DFT results

BrCl3Sb4Se4 [P3m1] by rVV10 => softest optical mode frequency at q = 0 (negative if unstable) 53.83 1/cm